DFT results

Formula  Symmetry  Functional  Remark  Energy of mixing from Pb2TiSnO6 and Sr2TiSnO6 in the R3m structure [meV/atom]
SrPbTiSnO6  R3m  MACE-MPA-0 (machine-learned potential)  doubtful: the cell and its end members may not have kept one structure  -1.149